## Pd3Se (Cmcm), (100) surface, 11.5 Å film
r²SCAN+SOC results
calculated bandgap energy: 0.00 eV

## AlMn2Ti (P4/mmm)
DFT (PBEsol) results
average DOS within approximately ±0.4 eV of the Fermi level: 0.711 states/eV per atom
spin polarization P close to the Fermi level: -53.35 %
largest local spin magnetic moment μ_spin: 1.705 μ_B

## SnPd4BaP2 (P4/mmm)
HSE03 results
average DOS within approximately ±0.4 eV of the Fermi level: 0.475 states/eV per atom

## Ga2PtY3Mg3 (P31m), neutral Y monovacancy (V_Y), 27-atom host supercell, chemical potentials taken from the elemental phases
DFT (r2SCAN) results
defect formation energy: 3.66 eV

## In2MgSr8 (Immm)
PET-OMat-S (machine-learned potential) results
lowest q = 0 optical phonon frequency ν_opt (minus sign if imaginary): 29.16 cm^-1

## Ag2PtMg6(10-11) surface (P-3m1), 3.7 Å thick layer
hybrid DFT (HSE06) results
remark: doubtful
work function φ: 3.24 eV

## In3Ag2Au5(001) surface (C2/c), 5.2 Å thick layer
SOGGA results
remark: doubtful
average DOS within approximately ±0.2 eV of the Fermi level: 0.336 states/eV per atom

## ordered Ba0.5Ca0.5AuAs(11-20) surface (P-3m1), 8.9 Å thick layer
HSEsol+SOC results
calculated minimum direct energy gap: 0.253 eV